- CH3C(CH2)(O)C(CH2)CH2* dissociation to CH3C(CH2)(O)C(CH)CH2* + H* at the (10-11) surface of ruthenium: harmonic transition-state theory on r2SCAN+rVV10//rev-vdW-DF2 (remark: the same calculation in rev-vdW-DF2 missed its lab check on barriers) log10 of the forward rate constant in s⁻¹ (200 °C) 8.3, log10 of the forward rate constant in s⁻¹ (300 °C) 9.2, log10 of the forward rate constant in s⁻¹ (400 °C) 9.8, log10 of the backward rate constant in s⁻¹ (300 °C, per site at unit coverages) 5.1